Compound & Space group & Case & Theory & Remark & Result \\
\hline
LaBiTe & Pnma, No. 62 & (100) face, 8.0 Å thick & DFT (PBEsol) & - & surface energy per unit area 1.01 J m⁻² \\
Sr2CuNi3Sb4 & C222, No. 21 & Co-for-Ni substitution (5-fold site), on 1 of 9 sublattice sites & DFT-LDA & - & density of electronic states g(E) within roughly 0.4 eV on either side of the Fermi level 0.515 states/eV per atom \\
LaPtSiGe & Amm2, No. 38 & - & HSE06 hybrid DFT & - & mean atomic volume 20.2 Å³ per atom \\
Hf2S & P6_3/mmc, No. 194 & Sr-for-Hf substitution, on 1 of 16 sublattice sites & DFT-LDA & - & density of electronic states g(E) within roughly 0.4 eV on either side of the Fermi level 0.449 states/eV per atom \\
Hf5Si4 & P4_12_12, No. 92 & - & HSE06 hybrid DFT & - & density of electronic states g(E) within roughly 0.4 eV on either side of the Fermi level 0.405 states/eV per atom \\
MgIrP & P21/c & - & r2SCAN meta-GGA & - & density of electronic states g(E) within roughly 0.4 eV on either side of the Fermi level 0.199 states/eV per atom \\
SnGeS2Se2 & P3m1, No. 156 & neutral interstitial Ge, supercell size: 24 atoms & r2SCAN+D3(BJ) & - & maximum host-atom displacement 1.048 Å \\
Cs2PdH2 & Pnnm, No. 58 & Au-for-Pd substitution, on 1 of 6 sublattice sites & DFT-LDA & doubtful: it includes the strain energy of another functional's geometry & substitutional energy 0.75 eV \\
Hg2PCl2 & C2/m, No. 12 & Cu-for-Hg substitution (next to 1 Cl and 1 P), on 1 of 12 sublattice sites & DFT-LDA & - & total magnetization of the cell 1 Bohr magnetons; largest local spin magnetic moment μ_spin 0.408 Bohr magnetons \\
SrRh2Sn2 & P4/nmm, No. 129 & (100) face, 9.0 Å thick & r2SCAN+SOC & - & density of electronic states g(E) within roughly 0.2 eV on either side of the Fermi level 0.583 states/eV per atom \\
MnCo2Pb & Fm-3m, No. 225 & - & PET-OMat-S (machine-learned potential) & - & mean atomic volume 14.1 Å³ per atom \\
Mg3CdZn3O7 & R3m & - & r2SCAN meta-GGA & - & a-axis lattice constant 3.258 Å; c-axis lattice parameter 56.60 Å \\